According to HSE06, wurtz-kesterite ZnAg2SiS4 has an electronic permittivity of 5.42, a refractive index of 2.33, a birefringence of 0.059, a reflectance below the gap of 0.159 and an electronic polarisability of 23.7 Å³ per formula unit.
At the r2SCAN level, orthorhombic LiTiO5P shows an electronic permittivity of 3.56, an ionic permittivity of 7.92, a refractive index of 1.89, a birefringence of 0.156, a reflectance below the gap of 0.095 and an electronic polarisability of 9.38 Å³ per formula unit.
At the HSE06 level, Zn3Al2Te6 [R3] shows an electronic permittivity of 7.11, a refractive index of 2.67, a birefringence of 0.043, a reflectance below the gap of 0.206 and an electronic polarisability of 52.4 Å³ per formula unit.
According to HSE06, SnCu4P10 [R3m] has an electronic permittivity of 12.1, a refractive index of 3.48, a birefringence of 0.150, a reflectance below the gap of 0.307 and an electronic polarisability of 51.1 Å³ per formula unit.
At the r2SCAN and r2SCAN+rVV10 level, Cd2TeS [R3m] shows an electronic permittivity of 6.88, an ionic permittivity of 3.62, a refractive index of 2.62, a birefringence of 0.047, a reflectance below the gap of 0.201 and an electronic polarisability of 18.7 Å³ per formula unit.
At the HSE06 level, VSrOF5 [Pbcm] shows an electronic permittivity of 2.45, a refractive index of 1.56, a birefringence of 0.006, a reflectance below the gap of 0.048 and an electronic polarisability of 8.37 Å³ per formula unit.
When In2S3 (I41/amd) is measured, the electronic permittivity is 6.5. When In2S3 (γ, P-3m1) is measured, the refractive index is 2.84 (300 K, Sb-doped). At the HSE06 level, In2S3 [Cm] shows an electronic permittivity of 6.51, a refractive index of 2.55, a birefringence of 0.258, a reflectance below the gap of 0.191 and an electronic polarisability of 17.6 Å³ per formula unit.
According to r2SCAN, Al2AsP [P-4m2] has an electronic permittivity of 7.75, an ionic permittivity of 2.10, a refractive index of 2.78, a birefringence of 0.003, a reflectance below the gap of 0.222 and an electronic polarisability of 14.3 Å³ per formula unit.
According to HSE06, Co3Mg2O8 [P63mc] has an electronic permittivity of 6.35, a refractive index of 2.52, a birefringence of 0.794, a reflectance below the gap of 0.186 and an electronic polarisability of 19.5 Å³ per formula unit.
According to HSE06, Bi2PtFeZr2 [I-42d] has an electronic permittivity of 18.6, a refractive index of 4.32, a birefringence of 0.033, a reflectance below the gap of 0.389 and an electronic polarisability of 26.2 Å³ per formula unit.
According to HSE06, K2CoSe2O6 [C2/m] has an electronic permittivity of 3.03, a refractive index of 1.74, a birefringence of 0.204, a reflectance below the gap of 0.073 and an electronic polarisability of 15.7 Å³ per formula unit.
According to r2SCAN, scheelite-type VErO4 has an electronic permittivity of 4.67, an ionic permittivity of 10.8, a refractive index of 2.16, a birefringence of 0.103, a reflectance below the gap of 0.135 and an electronic polarisability of 9.04 Å³ per formula unit.
At the HSE06 level, NaBN2H6 [P21/c] shows an electronic permittivity of 2.38, a refractive index of 1.54, a birefringence of 0.032, a reflectance below the gap of 0.046 and an electronic polarisability of 6.72 Å³ per formula unit.
According to HSE06, CdCu2SiSe2S2 [Fmm2] has an electronic permittivity of 6.64, a refractive index of 2.58, a birefringence of 0.080, a reflectance below the gap of 0.194 and an electronic polarisability of 25.8 Å³ per formula unit.
When TiO2 (anatase, I41/amd) is measured, the refractive index is 2.45. When TiO2 (rutile, P42/mnm) is measured, the electronic permittivity is 7.33 (low temperature) and the size of the birefringence is 0.287 (mean value). At the r2SCAN level, TiO2(B) [C2/m] shows an electronic permittivity of 5.53, an ionic permittivity of 24.4, a refractive index of 2.35, a birefringence of 0.057, a reflectance below the gap of 0.163 and an electronic polarisability of 5.13 Å³ per formula unit.
At the HSE06 level, MnZn2Te3 [Cc] shows an electronic permittivity of 6.90, a refractive index of 2.63, a birefringence of 0.015, a reflectance below the gap of 0.201 and an electronic polarisability of 27.6 Å³ per formula unit.
At the r2SCAN and r2SCAN+rVV10 level, InGa2Sb3 [Cc] shows an electronic permittivity of 15.7, an ionic permittivity of 1.45, a refractive index of 3.96, a birefringence of 0.002, a reflectance below the gap of 0.356 and an electronic polarisability of 36.1 Å³ per formula unit.
At the HSE06 level, AlGaSrSe4 [P4/nbm] shows an electronic permittivity of 5.40, a refractive index of 2.32, a birefringence of 0.236, a reflectance below the gap of 0.159 and an electronic polarisability of 26.3 Å³ per formula unit.
At the r2SCAN+U level, Ni3ZnO7 [R-3] shows an electronic permittivity of 8.87, an ionic permittivity of 3.15, a refractive index of 2.98, a birefringence of 1.060, a reflectance below the gap of 0.247 and an electronic polarisability of 19.1 Å³ per formula unit.
According to HSE06, W4Na2O13 [C2/m] has an electronic permittivity of 4.07, a refractive index of 2.02, a birefringence of 0.473, a reflectance below the gap of 0.114 and an electronic polarisability of 31.5 Å³ per formula unit.
At the HSE06 level, Bi2YO4Cl [P4/mmm] shows an electronic permittivity of 4.84, a refractive index of 2.20, a birefringence of 0.147, a reflectance below the gap of 0.141 and an electronic polarisability of 17.9 Å³ per formula unit.
According to r2SCAN+U and HSE06, CoZnF5 [C2/c] has an electronic permittivity of 2.58, an ionic permittivity of 9.32, a refractive index of 1.61, a birefringence of 0.127, a reflectance below the gap of 0.054 and an electronic polarisability of 6.98 Å³ per formula unit.
According to r2SCAN, K3YB2O6 [Pnnm] has an electronic permittivity of 2.70, an ionic permittivity of 6.24, a refractive index of 1.64, a birefringence of 0.077, a reflectance below the gap of 0.059 and an electronic polarisability of 15.2 Å³ per formula unit.
Measurements on Al4Mn2Si5O18 (Cccm) find a refractive index of 1.558 (cordierite, single crystal, at 589 nm, middle principal value). At the r2SCAN+U and HSE06 level, Mn-cordierite (Al4Mn2Si5O18) shows an electronic permittivity of 2.36, an ionic permittivity of 2.69, a refractive index of 1.54, a birefringence of 0.025, a reflectance below the gap of 0.045 and an electronic polarisability of 29.9 Å³ per formula unit.